Calculated properties

At the rVV10 level, Se10Sn4Ti (No. 164) shows a polycrystalline shear modulus in the Voigt-Reuss-Hill approximation of 17.19 GPa, a VRH-averaged elastic modulus E of 44.30 GPa, an elastic constant C11 of 95.19 GPa, an elastic constant C12 of 28.03 GPa and an elastic constant C13 of 18.83 GPa.
At the MS0 level, SC16 AsGa (No. 205) shows a calculated electronic gap between occupied and empty levels of 0.000 eV.
According to DFT (r2SCAN), the Ni3Y2(110) surface (No. 64) (6.6 Å thick) has a vacuum work function of 3.34 eV.
At the hybrid DFT (HSE06) level, CdGeYb (No. 157) shows a mean density of states in a window of roughly ±0.4 eV centred on EF of 0.094 states/eV per atom.
According to hybrid DFT (HSE06), O on the N site (ON) in pyrite-type N2Pd (No. 205) (site fraction 1/32) has a calculated electronic gap between occupied and empty levels of 0.000 eV.
At the DFT (PBEsol) level, the L10 FeNi(110) surface (5.2 Å thick) shows a magnetic moment of 1.74 μB per atom.
At the DFT (PBEsol) level, the ordered In0.6Al0.4As0.2Sb0.8(100) surface (No. 119) (8.9 Å thick) shows an E_vac − E_VBM of 4.61 eV.
According to hybrid DFT (HSE06), the AlGe2Pd7(100) surface (No. 139) (4.0 Å thick) has a mean density of states in a window of roughly ±0.2 eV centred on EF of 0.323 states/eV per atom.
At the PET-OMat-S (machine-learned potential) level, Pd on the Co site (PdCo) in CoFe5Pt4 (No. 47) (site fraction 1/4) shows an energy of substitution of -0.26 eV.
At the hybrid DFT (HSE06) level, Hf2N3Sc (No. 164) shows a mean density of states in a window of roughly ±0.4 eV centred on EF of 0.227 states/eV per atom.
According to DFT (PBEsol), the Br2Cl4Cs2S(101) surface (No. 139) (11.9 Å thick) has an EA of 4.04 eV.
According to hybrid DFT (HSE06), Sb on the Ge site (SbGe) (site 1 of 3) in ordered Ge0.75Si0.25 (No. 51) (site fraction 1/24) has a calculated widest gap in the density of states around EF of 0.715 eV and a calculated electronic gap between occupied and empty levels of 0.000 eV.
At the DFT (r2SCAN) level, the In5PtY3(10-10) surface (No. 189) (12.8 Å thick) shows a vacuum work function of 3.67 eV.
At the DFT-LDA level, Mg2SiSnSr (No. 107) shows a softest optical mode frequency at q = 0 (negative if unstable) of 68.78 cm^-1.
According to DFT (r2SCAN), the In2N3Sc(10-10) surface (No. 164) (8.5 Å thick) has a mean distance to the closest neighbouring atom of 2.160 Å, a film thickness (nucleus to nucleus) of 7.171 Å and a shortest interatomic distance d_min of 2.005 Å.
According to r2SCAN+D3(BJ)-ATM, Cu4InTi3 (No. 123) has a mean density of states in a window of roughly ±0.4 eV centred on EF of 0.641 states/eV per atom, a spin polarisation in the vicinity of the Fermi level of 11.85 % and a maximum local spin moment of 0.945 Bohr magnetons.
According to optPBE-vdW, O on the S site (OS) in ordered AgInS0.5Se1.5 (No. 5) (site fraction 1/4) (remark: doubtful: it includes the strain energy of another functional's geometry) has an energy of substitution of -0.68 eV.
According to r2SCAN+SOC, a neutral Ag vacancy (VAg) (site 2 of 3) in Ag3Cu (No. 129) (32-atom host supercell, Cu-rich regime) (remark: doubtful: it includes the strain energy of another functional's geometry) has a ΔEf of 0.85 eV.
According to hybrid DFT (HSE06), Fe2NiPdPt2 (No. 8) (remark: doubtful: it includes the strain energy of another functional's geometry) has a formation energy per atom of -0.44 eV atom⁻¹.
According to DFT-LDA, CO5Sc5 (No. 12) has a mean density of states in a window of roughly ±0.4 eV centred on EF of 0.183 states/eV per atom.
At the DFT (r2SCAN) level, a neutral Ni vacancy (next to 1 Ge and 11 Ni) in Ni8Ge (I4/mmm) (27-atom cell) (remark: doubtful: the average over energy may be far from the value at the Fermi level itself, and can even change the other way) shows a spin polarisation in the vicinity of the Fermi level of -59.31 %.
According to DFT (PBEsol), a neutral vanadium vacancy (Vac(V)) (4-fold site) in C3V4 (No. 65) (28-atom host supercell, C-rich regime) has a ΔEf of 3.10 eV.
According to MACE-MPA-0 (machine-learned potential), Ba3EuTi4O10 (I4/mmm) has a formation energy per atom of -2.96 eV atom⁻¹.
At the vdW-DF3-opt1 level, a neutral Ge-on-Si antisite (site 3 of 7) in Sn4Ge5Si7 (Cm) (32-atom cell) shows a mean density of states in a window of roughly ±0.4 eV centred on EF of 0.079 states/eV per atom.